1. tantalum selenide (Ta₇Se₁₂) in #12, 2D sheet, 1 layer: HISS density of states within about 0.2 eV of the Fermi level 0.304 states/eV per atom